Simulation summary

| formula | space group | functional | remark | energy of formation [eV/atom] |
|---|---|---|---|---|
| CdSn2As2 (cadmium tin arsenide) | R-3m | GGA-PBEsol | - | -0.07 |
| Y2ScInP4 (yttrium scandium indium phosphide) | I-4m2 | GGA-PBEsol | - | -1.12 |
| MnNiGe4 | P4/mmm | PET-OMat-S (machine-learned potential) | - | -0.05 |
| HfAuNi4 intermetallic | F-43m | PET-OMat-S (machine-learned potential) | - | -0.45 |
| Y5SbBi4 | I4/m | r²SCAN | - | -1.20 |
| In4Au4TeSe7 | Pm | SevenNet-l3i5 (machine-learned potential) | - | -0.37 |
| Al2TeSe | P3m1 | SevenNet-0+D3(BJ) (machine-learned potential) | - | -0.45 |
| Al2Sn2O7 | C2/c | GGA-PBEsol | - | -2.25 |
| SnHg5S6 (tin mercury sulfide) | P2/m | GGA-PBEsol | - | -0.16 |
| Pb4GeS2Se3 | R3m | r²SCAN | - | -0.55 |
| Zn8SSe7 | P3m1 | MS1 | doubtful: it includes the strain energy of another functional's geometry | -0.68 |
| LaCa3NP2 | Immm | WC | doubtful: it includes the strain energy of another functional's geometry | -1.20 |
| PdCs2F3I | Amm2 | r²SCAN | - | -2.13 |
| In5AlP6 (indium aluminum phosphide) | Pm | BEEF-vdW | - | -0.28 |
| TiTaCu5Pt intermetallic | Pmm2 | r²SCAN | - | -0.04 |
| Mg6MnAs2 | P3 | MACE-MPA-0 (machine-learned potential) | - | -0.15 |
| Hf2PtSi2 | C2/m | SOGGA11 | - | -0.96 |
| Fe2Te3O12 | P21/c | r²SCAN+rVV10 | not the ground state | -1.03 |
| LiNbSe3 (lithium niobium selenide) | R-3 | GGA-PBEsol | - | -0.81 |
| AgCu5 | R32 | HSE06 | - | 0.06 |
| SrPtO3 | P6322 | LDA | doubtful: it includes the strain energy of another functional's geometry | -1.88 |
| TaSn2PtS8 | P2/m | HSE06 | doubtful: it includes the strain energy of another functional's geometry | -0.51 |
| Ti2TaFe intermetallic | P4/mmm | LAK | doubtful: it includes the strain energy of another functional's geometry | 0.06 |
| B2 RhMn | - | RPA@PBEsol | doubtful: it includes the strain energy of another functional's geometry | -0.32 |